Calculated properties

| crystal | case | method | remark | harmonic frequency [cm⁻¹] |
|---|---|---|---|---|
| a-SiO2 (4.1 OH/nm²) | band of the twist of CH2 bonded to C and Si (mixed with the rock of CH3 bonded to C; one mode per cell) at the reacting site before the step O-H* + O-Si(nPr)Cl2* → (O)2Si(nPr)Cl* + HCl (earlier: Si(nPr)Cl3 binds at O-H and loses Cl as HCl), A_cell = 1.5 nm² | r²SCAN+rVV10 | such values missed their lab check in r2SCAN+rVV10; one small patch, and a learned potential made the glass | 1013 |
| β-phase Si3N4 (0001) surface with areal densities of 6.0 NH2/nm² and 6.0 NH/nm² | band of the antisymmetric N-H stretch of NH2 bonded to Hf (the higher in wavenumber of 2 such; one mode per cell) at the reacting site after the step N-HfCl2(NH2)* + NH3 → N-HfCl(NH2)2* + HCl (earlier: HfCl4 binds at N-H and loses Cl as HCl, then NH3 replaces the grafted group's Cl with NH2, releasing HCl), A_cell = 1.5 nm² | PBEsol | such values missed their lab check in r2SCAN+rVV10; the product may have lower forms | 3499 |